Computed values

TaMn2 (I4/mmm) was studied in r²SCAN, where its theoretical band gap Eg equals 0.0 eV.
NaAlSe₂ (I4̄2d, no. 122) was studied in GW (G0W0 from HSE06), where its theoretical band gap Eg equals 4.6 eV.